{"formula": "Sc3Ti5N8", "sg": "R-3m", "xc": "r2SCAN", "mean atomic volume [Å³/atom]": 10.1}
{"formula": "As1 K1 O4 Zn1", "sg": "I4̄", "xc": "HSE06", "calculated Eg (direct) [eV]": 5.43}
{"formula": "α-strontium cyanamide", "xc": "diffusion Monte Carlo on cohesion (with LDA's fixed nodes, against r2SCAN+rVV10)", "DMC correction to E_coh [eV per atom]": -0.19}
{"formula": "MgSiO₃ (magnesium metasilicate)", "sg": "P1̄", "case": "(001) slab", "xc": "r2SCAN", "surface energy σ [J m⁻²]": 0.58}
{"formula": "Al2 C3 V5", "sg": "R3̄m", "xc": "r2SCAN", "shear modulus G [GPa]": 152, "Young's modulus [GPa]": 364}
{"formula": "beta-lead fluoride", "xc": "r2SCAN", "magnetic moment per atom [Bohr magnetons per atom]": 0.00}
{"formula": "Ca1 Rh1", "sg": "Pm3̄m", "xc": "r2SCAN", "mean atomic volume [Å³/atom]": 19.5}
{"formula": "Ni2SiO4", "sg": "Fd-3m", "xc": "r2SCAN+DMFT at 600 K, paramagnetic", "largest equal-time local moment along one axis in DMFT [μ_B]": 1.91, "largest PM-state long-lived site magnetic moment along one axis calculated with DMFT [μ_B]": 1.88, "DMFT band gap in the paramagnetic phase [eV]": 6.3}